Computed values

We ran r2SCAN+U on LiCrGe2O6 (space group C2/c) (remark: the magnetic order is undecided) and found that its magnetic moment is 0.3 Bohr magnetons per atom.
When TlI7 (space group #10) is calculated with r2SCAN+rVV10, the volume is 45 Å^3/atom.
We ran r2SCAN on CoVTaB5 (space group #166) and found that its volume is 8 Å^3/atom.
We ran PBE on Ti2Zr (space group #194) and found that its ΔH_f is 0.1 eV atom⁻¹.
We ran r2SCAN on Cu2YKAs2 (space group #164) and found that its calculated density is 5.16 g cm⁻³, its cohesive energy E_c is 3.89 eV atom⁻¹ and its density of states at the Fermi energy is 0.155 per eV per atom.
We ran DD-r2SCANH with spin-orbit coupling on BeRb2F4 (space group #62) and found that its minimum direct energy gap less the fundamental gap with the dielectric-dependent hybrid DD-r²SCANH is 0.00 eV.
We ran r2SCAN+rVV10 on Bi3Se4 (space group #166) and found that its theoretical E_g is 0.0 eV.
When ScPd4AuGe (space group P4/mmm) is calculated with r2SCAN, the incompressibility is 157 GPa.
We ran r2SCANh on CaLiP7 (space group #198) and found that its volume is 24 Å^3/atom.
When In2CdPbTe4 (space group #123) is calculated with r2SCAN+rVV10, the calculated density is 7.27 g cm⁻³, the cohesive energy E_c is 2.87 eV atom⁻¹ and the density of states at the Fermi energy is 0.266 per eV per atom.
We ran r2SCAN+rVV10 on CdTlAs (space group P4/nmm) and found that its calculated density is 8.35 g cm⁻³, its cohesive energy E_c is 2.35 eV atom⁻¹ and its density of states at the Fermi energy is 0.079 per eV per atom.
When Hf3As2S4 (space group #164) is calculated with r2SCAN+rVV10, the calculated density is 6.62 g cm⁻³, the E_hull (compound itself excluded from the hull) is 146 meV atom⁻¹, the cohesive energy E_c is 5.65 eV atom⁻¹ and the density of states at the Fermi energy is 0.14 per eV per atom.
We ran PBE on VKO2 (space group #122) and found that its highest magnetic moment on any atom is 1.42 Bohr magnetons, its magnetisation μ_0M is 0.36 T, its spin polarization ratio at the Fermi energy (absolute value) is 100 % and its energy of the lowest non-ferromagnetic order relative to the ferromagnetic state is 43 meV per magnetic atom.
We ran PBE on SnRh4Ta3 (space group #123) and found that its calculated density is 13.80 g cm⁻³, its cohesive energy E_c is 6.75 eV atom⁻¹ and its density of states at the Fermi energy is 0.75 per eV per atom.
We ran PET-MAD on CsAlTiO4 (space group F-43m) (temperature: 1200) and found that its average coefficient of linear thermal expansion between 300 K and 1200 K from MD simulations using a universal machine-learning potential is 1.5 ×10⁻⁶ K⁻¹ and its max-to-min spread Δα of the unit-cell axial expansivities between 300 and 1200 K in MD simulations using a universal potential is 0.0 ×10⁻⁶ K⁻¹.
We ran HSE06 on Ca2LiSiN3 (space group #12) and found that its ΔH_f is -1.1 eV atom⁻¹.
We ran r2SCAN+rVV10 on MnAgF4 (space group #2) and found that its theoretical smallest direct gap is 1.58 eV.
We ran r2SCAN on CrYOSe2 (space group #12) and found that its ΔH_f is -2.1 eV atom⁻¹.
When IrScY2 (space group #14) is calculated with PBE, the calculated density is 6.82 g cm⁻³, the E_hull (compound itself excluded from the hull) is 21 meV atom⁻¹, the cohesive energy E_c is 5.53 eV atom⁻¹ and the density of states at the Fermi energy is 1.16 per eV per atom.
We ran PBE on NdTiO2N (space group Pnma) and found that its calculated density is 6.51 g cm⁻³ and its E_hull (compound itself excluded from the hull) is 93 meV atom⁻¹.
We ran r2SCAN+rVV10 on LuOF (space group #216) and found that its calculated density is 9.55 g cm⁻³, its E_hull (compound itself excluded from the hull) is 61 meV atom⁻¹ and its cohesive energy E_c is 6.91 eV atom⁻¹.
When CoVB (space group #62) is calculated with PBE, the magnetic moment is 0.0 Bohr magnetons per atom.
We ran r2SCAN+rVV10 on ordered Cd0.5Zn0.5S (space group #115) and found that its magnetic moment is 0.0 Bohr magnetons per atom.
When LuUO4 (space group P4/mbm) is calculated with r2SCAN, the volume is 12 Å^3/atom.